Simulation summary

| crystal | space group | system | functional | DOS within ~0.4 eV of EF [states/eV per atom] |
|---|---|---|---|---|
| SnSi6CGe6 | Cm | - | GFN1-xTB (tight binding) | 0.095 |
| ScZn2 | P6/mmm | neutral Sc vacancy, 36-atom cell | r2SCAN | 0.596 |